the aqueous conversion of [Cu(NH3)2(OH)(H2O)2]⁺ (square pyramidal, doublet) to [Cu(NH3)2(OH)(H2O)]⁺ (square planar, doublet) (stoichiometry completed with H₂O(l)) was studied in ωB97M-V/SMD//B3LYP-D4 with no outer waters (remark: not checked against measurements), where its standard Gibbs energy change (ΔG°, 25 °C) equals -1.2 kJ mol⁻¹. Within ωB97M-V/SMD//B3LYP-D4 with no outer waters, the aqueous conversion of [Co(HO2)(H2O)5]⁺ (octahedral, quartet, ligand bound by 1 O, protonated at O) to [Co(HO2)(H2O)4]⁺ (trigonal bipyramidal, quartet, ligand bound by 1 O, protonated at O) (balanced by liquid water; ligand, in any protonation state: peroxide) (remark: not checked against measurements) is found to have a standard Gibbs energy change (ΔG°, 25 °C) of 11.8 kJ mol⁻¹. Within PBE0-D3(BJ)/SMD//B3LYP-D4 with no outer waters, the aqueous conversion of [Zn(C3H4N2)(OH)(H2O)3]⁺ (trigonal bipyramidal, singlet, ligand bound by 1 ring N, protonated at ring N) to [Zn(C3H3N2)(H2O)5]⁺ (octahedral, singlet, ligand bound by 1 ring N) (balanced by liquid water; ligand, in any protonation state: imidazole) (remark: not checked against measurements) is found to have a standard Gibbs energy change (ΔG°, 25 °C) of 23.0 kJ mol⁻¹. Within ωB97M-V/SMD//B3LYP-D4 with 12 explicit outer waters and a learned potential's vibrations, the aqueous conversion of [Hf(H3SiO4)(OH)(H2O)5]²⁺ (capped trigonal prismatic, singlet, ligand bound by 1 O, protonated at O ×3) to [Hf(H3SiO4)(OH)(H2O)6]²⁺ (dodecahedral, singlet, ligand bound by 1 O, protonated at O ×3) (balanced by liquid water; ligand, in any protonation state: silicate) (remark: not checked against measurements; unsure by about 10 kJ/mol) is found to have a standard Gibbs energy change (ΔG°, 25 °C) of 15.0 kJ mol⁻¹. the aqueous conversion of [MoF3(OH)(H2O)2] (distorted octahedral, triplet) to [MoF3(OH)(H2O)] (trigonal bipyramidal, triplet) (stoichiometry completed with H₂O(l)) was studied in r²SCAN-D4/SMD//B3LYP-D4 with no outer waters (remark: not checked against measurements), where its standard Gibbs energy change (ΔG°, 25 °C) equals 25.2 kJ mol⁻¹. Within ωB97M-V/SMD//B3LYP-D4 with no outer waters, the aqueous conversion of [MnF2(OH)(H2O)]⁻ (distorted tetrahedral, sextet) to [MnF2(OH)]⁻ (trigonal planar, sextet) (balanced by liquid water) (remark: not checked against measurements) is found to have a standard Gibbs energy change (ΔG°, 25 °C) of 19.0 kJ mol⁻¹. the aqueous conversion of [RuOF4(H2O)] (octahedral, triplet) to [RuOF4(H2O)] (octahedral, singlet) was studied in LC-ωPBE-D3(BJ)/SMD//B3LYP-D4 with no outer waters (remark: not checked against measurements), where its standard Gibbs energy change (ΔG°, 25 °C) equals 1.5 kJ mol⁻¹. Within ωB97M-V/SMD//B3LYP-D4 with no outer waters, the aqueous conversion of [CoF3(H2O)2]⁻ (trigonal bipyramidal, quartet) to [CoF3(H2O)]⁻ (tetrahedral, quartet) (stoichiometry completed with H₂O(l)) (remark: not checked against measurements) is found to have a standard Gibbs energy change (ΔG°, 25 °C) of -8.8 kJ mol⁻¹. the aqueous conversion of [Ta(NH2O)(OH)4(H2O)] (pentagonal bipyramidal, singlet, ligand bound by 1 O on N and 1 amine N) to [Ta(NH2OH)(OH)5] (octahedral, singlet, ligand bound by 1 O on N, protonated at amine N) (balanced by liquid water; ligand, in any protonation state: hydroxylamine) was studied in ωB97M-V/SMD//B3LYP-D4 with 12 explicit outer waters and a learned potential's vibrations (remark: not checked against measurements; unsure by about 10 kJ/mol), where its standard Gibbs energy change (ΔG°, 25 °C) equals 9.0 kJ mol⁻¹. the aqueous conversion of [Ti(C2H4NO2)2(OH)2] (distorted octahedral, singlet, ligand bound by 2 amine N and 2 carboxyl O) to [TiO(C2H4NO2)2] (square pyramidal, singlet, ligand bound by 2 amine N and 2 carboxyl O) (balanced by liquid water; ligand, in any protonation state: glycinate) was studied in PBE0-D3(BJ)/SMD//B3LYP-D4 with no outer waters (remark: not checked against measurements), where its standard Gibbs energy change (ΔG°, 25 °C) equals 23.3 kJ mol⁻¹. Within r²SCAN-D4/SMD//B3LYP-D4 with no outer waters, the aqueous conversion of [In(C2O4)(H2O)4]⁺ (octahedral, singlet, ligand bound by 2 carboxyl O) to [In(C2O4)(H2O)5]⁺ (capped trigonal prismatic, singlet, ligand bound by 2 carboxyl O) (balanced by liquid water; ligand, in any protonation state: oxalate) (remark: not checked against measurements) is found to have a standard Gibbs energy change (ΔG°, 25 °C) of 6.4 kJ mol⁻¹. Within r²SCAN-D4/SMD//B3LYP-D4 with no outer waters, the aqueous conversion of [In(C2H3O3)(H2O)4]²⁺ (octahedral, singlet, ligand bound by 1 alcohol OH and 1 carboxyl O, protonated at coordinated alcohol O) to [In(C2H3O3)(H2O)5]²⁺ (pentagonal bipyramidal, singlet, ligand bound by 2 carboxyl O, protonated at alcohol O) (balanced by liquid water; ligand, in any protonation state: glycolate) (remark: not checked against measurements) is found to have a standard Gibbs energy change (ΔG°, 25 °C) of -4.9 kJ mol⁻¹.